Simulation summary

tetragonal Th3Ge2 (101) (space group No. 127), 7.3 Å film / PBEsol / surface energy per unit area: 1.63 J m-2
hexagonal Si2GeC (space group No. 186) / PBE / DOS near EF (about ±0.4 eV): 0.196 states/eV per atom / E_mix (ref. SiC and SiGe, both P63mc): 484.5 meV/atom
TiGeSi, (001) film, about 9 Å thick (on the ordered crystal's own axes) / PBE / DOS near EF (about ±0.2 eV): 0.802 states/eV per atom
rhombohedral NiAl (11-20) (space group No. 166), 6.8 Å film / PBE (remark: doubtful: it includes the strain energy of another functional's geometry) / surface energy per unit area: 1.72 J m-2
hexagonal HfZrN2 (space group No. 187) / PBEsol (remark: doubtful) / avg. Fermi velocity vF: 4.800 10⁵ m/s
rhombohedral Al2NP (11-20) (space group No. 160), 7.0 Å film / revPBE / calculated minimum vertical band gap: 1.446 eV
tetragonal HfBiZn (110) (space group No. 123), 4.6 Å film / PBE (remark: doubtful: it includes the strain energy of another functional's geometry) / surface energy per unit area: 0.78 J m-2
gamma-TeO2 (010), 7.7 Å film / PBE / ionisation energy: 5.91 eV
CsI (space group Fm-3m), (001) surface, 15.6 Å film / LDA / EA: 1.78 eV; vs expt.: CsI (Pm-3m): electron affinity 0.1 eV
GaTe, neutral vacant Ga site (Vac(Ga)) in a sheet, 36-atom cell, Te-rich / PBE+D3 (remark: doubtful: it includes the strain energy of another functional's geometry) / energy of formation: 1.49 eV
MnBi, (10-10) surface slab, about 11 Å thick / PBE / workfunction: 4.26 eV
cubic Sc6B2TlSn (space group No. 225) / LDA / incompressibility: 90 GPa
rhombohedral BeCdSSe (11-20) (space group No. 160), 3.9 Å film / TPSS / ionisation energy: 6.30 eV
NbW2ReS8 (space group Pmm2), Mo substituting for W (site 2 of 2), 1 in 4 / vdW-DF-C09 / DOS near EF (about ±0.4 eV): 0.340 states/eV per atom
orthorhombic MgCoF4 (010) (space group No. 65), 6.6 Å film / PET-OMat-S (machine-learned potential) / surface energy per unit area: 0.55 J m-2
FeB-type YNi (space group No. 62) / PBEsol / E_f: -0.41 eV atom⁻¹
PbSnBi2 (space group P3m1), (11-20) surface, 10.1 Å film / PBE / workfunction: 4.03 eV
BP, 2D form / PBE / average nearest-neighbor distance: 1.855 Å / thickness excluding van der Waals radii: 0.000 Å / average distance from P to its 3 nearest neighbors: 1.855 Å
ScInGa2O6 (space group P-3m1) / PBEsol / electron band mass: 0.30 m_e
hexagonal BN (space group No. 187), substitutional C impurity at the N site (C(N)) (site 2 of 2), 1 in 18 / rev-vdW-DF2 / ΔE_sub: 4.41 eV
orthorhombic Sr2TiO4 (space group No. 71), neutral vacant Ti site (Vac(Ti)), under -0.75% of biaxial strain in the (100) plane, 35-atom cell, from the pure elements / PBEsol / energy of formation: 15.18 eV
GaSe, 2D form / HSE06@PBE / EA: 3.23 eV
CsCl-type VFe (110), 8.0 Å film / AM05 / surface energy per unit area: 2.80 J m-2
Cs4IrCuC4 (space group P-3m1) / MACE-MPA-0 (machine-learned potential) / cell volume per atom: 29.6 Å³/atom
trigonal GaAl2N3 (space group No. 164) / r2SCAN / cell parameter a: 2.898 Å / cell length c: 7.107 Å / mass density: 5.322 g cm⁻³ / average nearest-neighbor distance: 2.039 Å / minimum interatomic distance: 2.027 Å
Mg2MnB6 (space group C2/m) / SevenNet-0 (machine-learned potential) / incompressibility: 202 GPa
rhombohedral Hf3TiC4 (space group No. 166) / LDA / cell parameter a: 3.191 Å / cell length c: 31.14 Å
rhombohedral ScSbSe2Te (space group No. 160), substitutional I impurity at the Se site (I(Se)) (6-fold site), 1 in 14 / PBE+D3(BJ) / cell parameter a: 3.998 Å / cell length c: 28.76 Å / average bond length at the dopant site (6 nearest neighbors): 3.143 Å / relative change in mean atomic volume: 1.213 %
rhombohedral InAlAsSb (11-20) (space group No. 160), 4.4 Å film / SevenNet-l3i5 (machine-learned potential) / surface energy per unit area: 0.39 J m-2
L12 Fe3Pt (111) (space group No. 221), 6.5 Å film / PBE / average nearest-neighbor distance: 2.619 Å / slab thickness between the outermost nuclei: 4.344 Å / minimum interatomic distance: 2.603 Å
monoclinic Ge3Si11 (space group No. 8), neutral vacant Si site (Vac(Si)) (site 10 of 11), 56-atom cell, Ge-rich / r²SCAN+rVV10 (remark: doubtful: it includes the strain energy of another functional's geometry) / energy of formation: 3.95 eV
InAlO3 (space group R-3), N substituting for O, 1 in 24 / r2SCAN / total spin moment ms of the cell: 0.999 μB / highest spin moment of any atom: 0.554 μB